Simulation summary

Formula, System, Theory, Remark, Thermochemical threshold energy at 0 K [eV]
gas-phase dissociative electron attachment e⁻ + HfEtCl → HfCl⁻ + C2H5, -, r2SCAN-D4//ωB97X-D3(BJ), not checked against measurements; the spin-orbit correction may lower a closed shell slightly too much, 2.30
CF3CO2 + H⁺ + 2e⁻ channel in the electron ionization of gas-phase CF3COOH, parent molecule: trifluoroacetic acid, r2SCAN-D4//ωB97X-D3(BJ), -, 18.01
gas-phase dissociative electron attachment e⁻ + MoCl3(OtBu) → MoCl3 + OtBu⁻, -, B2GP-PLYP-D3(BJ)//ωB97X-D3(BJ), not checked against measurements, 1.90
"dissociative electron ionisation of an isolated NH2OH molecule into H2NO⁺, atomic hydrogen and 2 outgoing electrons", parent molecule: hydroxylamine, ωB97M-V//ωB97X-D3(BJ), -, 12.34
gas-phase dissociative electron attachment e⁻ + BCl2(OPh) → BCl(OPh) + Cl⁻, -, r2SCAN-D4//ωB97X-D3(BJ), not checked against measurements, 1.43
gas-phase dissociative electron attachment e⁻ + SiH3(OMe) → SiH2(OMe) + H⁻, -, B2GP-PLYP-D3(BJ)//ωB97X-D3(BJ), not checked against measurements, 3.33
the gas-phase dissociative electron attachment e⁻ + WPhCl5 → WPhCl4 + Cl⁻, -, B2GP-PLYP-D3(BJ)//ωB97X-D3(BJ), not checked against measurements, -1.49
the gas-phase ion-pair formation e⁻ + AlH3(PMe3) → AlH2(PMe3)⁺ + H⁻ + e⁻, -, CCSD(T)//ωB97X-D3(BJ), not checked against measurements, 8.14
the gas-phase dissociative ionization e⁻ + OsOCl4 → OsOCl3⁺ + Cl + 2 e⁻, -, PBE0-D3(BJ)//ωB97X-D3(BJ), not checked against measurements, 11.49
gas-phase dissociative electron attachment e⁻ + Hf(NMe2)2(NEtMe) → Hf(NMe2)2⁻ + NEtMe, -, r2SCAN-D4//ωB97X-D3(BJ), not checked against measurements, 3.65
gas-phase DEA reaction ReOF5 + e⁻ → ReOF4 + F⁻, -, r2SCAN-D4//ωB97X-D3(BJ), not checked against measurements, -0.06
gas-phase dissociative electron attachment e⁻ + LaH(vinyl)2 → La(vinyl)2⁻ + H, -, PBE0-D3(BJ)//ωB97X-D3(BJ), not checked against measurements, 2.33
"dissociative electron ionisation of an isolated ZrClBr molecule into ZrCl⁺, atomic bromine and 2 outgoing electrons", -, B2GP-PLYP-D3(BJ)//ωB97X-D3(BJ), not checked against measurements, 11.29
the gas-phase dissociative ionization e⁻ + AlCl(OMe) → Al(OMe)⁺ + Cl + 2 e⁻, -, ωB97M-V//ωB97X-D3(BJ), not checked against measurements, 11.65
gas-phase dissociative electron attachment e⁻ + Sc(OMe)2 → Sc(OMe) + OCH3⁻, -, CCSD(T)//ωB97X-D3(BJ), not checked against measurements; spin-contaminated, 3.09
gas-phase DEA reaction NbOCl + e⁻ → NbCl + O⁻, -, PBE0-D3(BJ)//ωB97X-D3(BJ), not checked against measurements, 5.92
gas-phase ion-pair formation e⁻ + SnH3(tBu) → SnH3⁻ + tBu⁺ + e⁻, -, PBE0-D3(BJ)//ωB97X-D3(BJ), not checked against measurements, 7.25
gas-phase ion-pair formation e⁻ + WF5(NEt2) → WF4(NEt2)⁺ + F⁻ + e⁻, -, B2GP-PLYP-D3(BJ)//ωB97X-D3(BJ), not checked against measurements, 8.63
gas-phase ion-pair formation e⁻ + Ru(acac)(CO) → Ru(CO)⁺ + acac⁻ + e⁻, acac: acetylacetonato, r2SCAN-D4//ωB97X-D3(BJ), not checked against measurements, 8.98
the gas-phase dissociative ionization e⁻ + CrCp → Cr + Cp⁺ + 2 e⁻, -, CCSD(T)//ωB97X-D3(BJ), not checked against measurements, 11.02
gas-phase ion-pair process e⁻ + SnH(NH2)3 → SnH(NH2)2⁺ + NH2⁻ + e⁻, -, ωB97M-V//ωB97X-D3(BJ), not checked against measurements, 9.10
the gas-phase dissociative ionization e⁻ + Hf(vinyl)Cl3 → Hf(vinyl)Cl2⁺ + Cl + 2 e⁻, -, ωB97M-V//ωB97X-D3(BJ), not checked against measurements, 12.16
the gas-phase ion-pair formation e⁻ + W(CF3)F5 → WF5⁻ + CF3⁺ + e⁻, -, ωB97M-V//ωB97X-D3(BJ), not checked against measurements, 8.27
gas-phase dissociative electron attachment e⁻ + GeMe2Et → GeMe2⁻ + C2H5, -, CCSD(T)//ωB97X-D3(BJ), not checked against measurements, 1.38
the gas-phase dissociative electron attachment e⁻ + MnI3 → MnI2 + I⁻, -, ωB97M-V//ωB97X-D3(BJ), not checked against measurements; spin-contaminated, -2.20
"dissociative electron ionisation of an isolated SiF2Cl molecule into SiFCl⁺, atomic fluorine and 2 outgoing electrons", -, B2GP-PLYP-D3(BJ)//ωB97X-D3(BJ), not checked against measurements, 14.59
gas-phase ion-pair formation e⁻ + TiCpBr2 → TiCpBr⁺ + Br⁻ + e⁻, -, ωB97M-V//ωB97X-D3(BJ), not checked against measurements, 7.21
gas-phase dissociative electron attachment e⁻ + AlH2(NEtMe) → AlH(NEtMe)⁻ + H, -, CCSD(T)//ωB97X-D3(BJ), not checked against measurements, 2.53
the gas-phase ion-pair formation e⁻ + SiH3(dmae) → SiH3⁻ + dmae⁺ (rearranged) + e⁻, dmae: 2-dimethylaminoethoxo, CCSD(T)//ωB97X-D3(BJ), not checked against measurements, 8.17
CFClI + I⁺ + 2e⁻ channel in the electron ionization of gas-phase CFClI2, -, CCSD(T)//ωB97X-D3(BJ), -, 12.07
CF3CF2CFCF2CF2CF3 + F⁺ + 2e⁻ channel in the electron ionization of gas-phase C6F14, parent molecule: perfluorohexane, PBE0-D3(BJ)//ωB97X-D3(BJ), -, 22.04
gas-phase ion-pair formation e⁻ + AsCl2(NHtBu) → AsCl2⁻ + NHtBu⁺ (rearranged) + e⁻, -, ωB97M-V//ωB97X-D3(BJ), not checked against measurements; a ground state's spin is unsure, 5.96